Calculations on an O atom (bonded to 1 Ga and 3 Zn; 3.12 Å from the defect) at interstitial H (charge -1; as H on metal; nearest metals Zn at 1.6 Å, Zn at 1.7 Å, Zn at 2.2 Å, Zn at 2.8 Å and Zn at 3.2 Å) in a-GaZnO (Ga:Zn = 1:5) with LAK on r²SCAN geometries (remark: such values missed their lab check; a learned potential made the glass; usually not the lowest form at this charge; includes a lasting rearrangement of the glass) yield a ¹⁷O quadrupole coupling constant (C_Q) of 1.22 MHz.
Calculations on the first intermediate (IM1) in the aqueous reaction of the H2F3⁻ ion with Si(OH)3-N(SiH3)2 (silicon nitride cluster model, Si-N cleavage) (3 further explicit waters, etchant at 1 mol/L, associative path; at this point: adduct) with ωB97M-V/SMD//B3LYP-D4 yield a Si-N Wiberg bond order (bond to the leaving group) of 0.68, an intrinsic atomic orbital (IAO) charge on the Si center of 1.86 e, a net atomic charge of the leaving N from IAO population analysis of -1.34 e and a Wiberg bond index of the newly formed Si–F bond of 0.45.
Calculations on the reaction BC* → B* + C* on Ru(10-15) with harmonic transition-state theory on rev-vdW-DF2 (remark: this method missed its lab check on barriers) yield a 200 °C forward rate constant, log10(k/s⁻¹) of 1.5, a 300 °C forward rate constant, log10(k/s⁻¹) of 3.5, a 400 °C forward rate constant, log10(k/s⁻¹) of 4.9 and a lg(k_rev/s⁻¹) at 300 °C, site-normalised, unit coverages of 2.1.
With rev-vdW-DF2, we obtain for the reaction Sc(N(CH3)2)2* → Sc(N(CH3)2)* + N(CH3)2* on Al/Sc-terminated Al3Sc(111) (remark: this method missed its lab check) an E_TS − E_IS, with the adsorbed reactant as initial state of 1.03 eV.
With scalar-relativistic r²SCAN, we obtain for an isolated pair of neutral Li and Mn atoms (lowest electronic state found, spin-unrestricted) (remark: spin-contaminated, so the true ground state's may differ) a number of spin-up minus spin-down electrons with the atoms 0.45 Å apart of 0.00, a number of spin-up minus spin-down electrons with the atoms 0.5 Å apart of 0.00, a number of spin-up minus spin-down electrons with the atoms 0.6 Å apart of 0.00, a number of spin-up minus spin-down electrons with the atoms 0.7 Å apart of 0.00, a number of spin-up minus spin-down electrons with the atoms 0.8 Å apart of 0.00 and a number of spin-up minus spin-down electrons with the atoms 0.9 Å apart of 0.00.
With HSE06 on r²SCAN geometries, we obtain for an O atom (bonded to 1 In, 1 Ga and 1 Zn at 1.89 to 2.07 Å) in InGaZnO4 (amorphous, quench rate = 3 K/ps) (quenched structure 5, no defects) (remark: such values missed their lab check; a learned potential made the glass) a ¹⁷O quadrupole coupling constant (C_Q) of 4.76 MHz.
With r2SCAN, we obtain for the complex formed by fluorine in an interstitial position and a gold substitutional in diamond cubic silicon (charge -1, C1 but nearly Cs symmetry, local vibrational mode: the only one, mainly a stretch of Si-F) a harmonic wavenumber ν̃ of 787 cm^-1, a harmonic frequency calculated in the 64-atom host supercell with one k-point of 782 cm^-1 and an ω_harm (²⁸Si → ³⁰Si at one Si 1.63 Å from defect F) of 778 cm^-1.
Calculations on a single H atom inserted into amorphous Ta4N5 (averaged over structural models) with r2SCAN (remark: not checked against measurements; a learned potential made the glass) yield a zero-point correction to the solution energy at the most stable site (from H2 gas) of 0.10 eV, a zero-point correction to the activation energy of permeation (from H2 gas) of 0.05 eV and a zero-point correction to the activation energy of diffusion of -0.05 eV.